According to r2SCAN, monoclinic BaIrO3 (C2/m) has a theoretical density of 8.93 g/cm^3, an energy above the lowest-energy combination of other phases of 11 meV atom⁻¹, a cohesive energy of 5.33 eV atom⁻¹ and a total DOS at the Fermi energy of 0.31 per eV per atom. In experiments on BaIrO3 (5H, C2/m), the density is 9.08 g/cm³ (crystallographic density).
At the r²SCAN+rVV10 level, C14 HfAl2 (P63/mmc) shows a theoretical density of 7.58 g/cm^3, an energy above the lowest-energy combination of other phases of -52 meV atom⁻¹, a cohesive energy of 5.24 eV atom⁻¹ and a total DOS at the Fermi energy of 0.28 per eV per atom. In experiments on it, the density is 7.532 g/cm³ (X-ray).